Computed values

Q: What does HSE give for a neutral missing hydrogen atom (6-fold site) in Rb3PtH5 (P4/mbm) (36-atom cell, from the pure elements) (remark: doubtful: it includes the strain energy of another functional's geometry)?
A: The formation energy is 1.0 eV.